Computed values

Task: estimate the PBEsol ΔSCF on r2SCAN+rVV10 geometries result for a C atom (bonded to 3 H and C; C-C 1.50 Å) of intact adsorbed acetone on clean W(110) surface (θ = 0.88 nm⁻²) (remark: its lab check passed, but had no case like this).
Answer: binding energy of the C 1s photoemission line (zero at the Fermi level, calibrated using one measured line) 284.59 eV

Task: estimate the r2SCAN result for an O atom (bonded to 3 Ga; 3.29 Å from the defect) at an O vacancy holding one H (charge +1; as H on metal; the missing O was bonded to 1 Ga and 2 Zn; nearest metals Zn at 2.1 Å, Ga at 2.2 Å, Zn at 2.5 Å, Zn at 3.3 Å and Ga at 3.8 Å) in low-density a-InGaZnO4 model with ρ = 5.53 g·cm⁻³ (remark: such values missed their lab check; a learned potential made the glass; includes a lasting rearrangement of the glass).
Answer: NQCC C_Q for ¹⁷O 4.31 MHz and quadrupole asymmetry parameter η 0.71

Q: What does rev-vdW-DF2 give for Ru(10-11) slab with adsorbed atomic Si?
A: The net adsorbate charge (Bader partitioning of the electron density) is 0.39 e, the change in work function due to adsorption of one adsorbate per 0.93 nm² is -0.04 eV and the highest harmonic wavenumber of the adsorbate is 292 cm⁻¹.

Q: What does r2SCAN give for diffusion of interstitial oxygen in niobium trialuminide (I4/mmm) (at the highest-energy saddle point for 3D diffusion, O coordinated by 3 Al and 2 Nb)?
A: The closest O-Al contact is 1.73 Å, the closest O-Nb contact is 2.13 Å, the distance between the O atom and the closest Al site of the perfect lattice is 1.39 Å and the site-to-site distance d for the O jump is 1.51 Å.

Task: estimate the scalar-relativistic r2SCAN result for the Pd–Bi pair (neutral atoms, isolated) (lowest-energy electronic solution found, vs. two non-interacting atoms) (remark: not checked against measurements; lacks spin-orbit coupling, which matters here).
Answer: interatomic potential energy U(r) at r = 2 Å 1.252 eV, interatomic potential energy U(r) at r = 2.2 Å -1.047 eV and interatomic potential energy U(r) at r = 2.4 Å -1.753 eV

Q: What does ωB97M-V//PBE0-D3(BJ) give for the gas-phase reaction Sc(nPr)3 → Sc(nPr)2 + nPr (remark: not checked against measurements)?
A: The bond dissociation enthalpy at 298 K is 291.1 kJ/mol, the ΔrG (298 K, 1 bar) is 230 kJ/mol, the ΔrG (500 K, 1 bar) is 188 kJ/mol and the ΔrG (700 K, 1 bar) is 147 kJ/mol.

Q: What does r2SCAN+rVV10//rev-vdW-DF2 give for the splitting of surface-bound SiCl3 into surface-bound SiCl2 and one chlorine adatom on the molybdenum/silicon-terminated (110) face of tetragonal MoSi2 (remark: not checked against measurements)?
A: The reaction energy at infinite separation of the adsorbed species is -0.11 eV.

Q: What does HSE06 ΔSCF on r2SCAN+rVV10 geometries give for a surface Hf atom (bonded to 6 O, and to C of the adsorbate; 1.9 Å below the adsorbate-free surface's top heavy atom) beside intact adsorbed GaEt3 on hydroxylated monoclinic HfO2(-111), with 2.3 terminal OH and 2.3 bridging OH per nm² (coverage 0.76 per nm²) (remark: its lab check passed, but had no case like this; less sure for a transition metal in a compound)?
A: The Hf 4f7/2 BE shift from the substrate signal is 0.17 eV.